DFT results

Formula	Space group	Theory	Result	measured
Ca2Mg7Al3P9	P63, #173	DFT-r2SCAN	E_form -0.8 eV/atom	-
beta-zinc molybdate	-	DFT-r2SCAN	B0 148 GPa	-
LaFeSiH	Pnma, #62	DFT-r2SCAN	calculated min. direct gap 0.15 eV; calculated E_gap with SO coupling 0.05 eV	LaFeSiH (ZrCuSiAs type, P4/nmm): band gap 0 eV (a metal, no gap)
L10 NiCu	P4/mmm, #123	DFT-r2SCAN	maximum on-site magnetic moment 0.37 μB; magnetization 0.19 T; magnitude of the spin polarisation P at the Fermi energy 57 %; magnetic energy difference ΔE = E_other − EFM (lowest-energy other order) 7 meV per magnetic atom	-
Mg3PN	Pm-3m, #221	diffusion Monte Carlo on cohesion (with LDA's fixed nodes, against r²SCAN)	diffusion Monte Carlo correction to the cohesive energy -0.17 eV/atom	-
IrTaO5	P21/c, #14	r²SCAN+rVV10	maximum on-site magnetic moment 0.71 μB; magnetic energy difference ΔE = E_other − EFM (lowest-energy other order) -91 meV per magnetic atom	-
Rb2SrMn4P4	I4/mmm, #139	r²SCAN+rVV10	cell volume per atom 22 Å3/atom	-
BaScF	I4/mmm	DFT-r2SCAN	E_form -2.0 eV/atom	-
CsRb2AuPb2Sn2	Pmmn, #59	G0W0 from r²SCAN (with r²SCAN's spin-orbit coupling added)	calculated direct bandgap Eg,dir (G0W0 with SOC) 1.25 eV; calculated direct QP gap minus fundamental QP gap (G_0W_0, SOC included) 0.10 eV	-
tin(II) chloride phosphate (Sn2(PO4)Cl)	P-1, #2	r²SCAN+rVV10	E_form -1.9 eV/atom	-
Al2RuO6	Pbcn, #60	DFT-r2SCAN	cell volume per atom 9 Å3/atom	-
Rb2TlGaS4	I-42m, #121	DFT-HSE06	calculated min. direct gap 2.74 eV; calculated E_gap with SO coupling 2.72 eV	-